At the TASK level, IrSbP (P21/c) (+1.6% biaxial strain in the (001) plane) (remark: doubtful) shows a mh* (harmonic average over directions) of 0.295 m₀. According to vdW-DF-cx, ScAsO4 (scandium orthoarsenate) (P21/c, no. 14) has a mh* (harmonic average over directions) of 2.053 m₀. At the r²SCAN level, B2Al5P7 (R3m, no. 160) (at 4 GPa) shows a mh* (harmonic average over directions) of 0.391 m₀. At the SCAN level, CHCl3 (trichloromethane) (P63, no. 173) (at 3 GPa) shows a mh* (harmonic average over directions) of 3.042 m₀. At the LDA level, GaB3N4 (Imm2, no. 44) (remark: doubtful) shows a mh* (harmonic average over directions) of 0.764 m₀. According to r2SCAN+D3(BJ), Se2S (P1, no. 1) ((001)-plane biaxial strain: -3.6%) (remark: doubtful) has a mh* (harmonic average over directions) of 0.772 m₀. At the GLLB-SC level, CaZrSeO6 (P312, no. 149) shows a mh* (harmonic average over directions) of 5.994 m₀. At the BEEF-vdW level, Cu2ZnTiS2Se2 (Fmm2) shows a mh* (harmonic average over directions) of 0.978 m₀, a Hill shear modulus of 19.71 GPa, a VRH-averaged elastic modulus E of 53.58 GPa, a ν (Hill average) of 0.359 and an isotropic aggregate VP of 4.462 km s⁻¹. At the rVV10 level, C2H4O2SSe (Pc, no. 7) (at 1.5 GPa) shows a mh* (harmonic average over directions) of 1.374 m₀. According to rVV10, C9H7N3OSe (P-1, no. 2) (remark: doubtful) has a mh* (harmonic average over directions) of 3.932 m₀. At the GGA-PBEsol level, alpha-trisilicon tetranitride (+1.8% shear deformation between [0001] and [11-20]) (remark: doubtful) shows a mh* (harmonic average over directions) of 1.348 m₀. According to r²SCAN, Mg2V2O7 (P-1) (remark: doubtful) has a mh* (harmonic average over directions) of 2.561 m₀.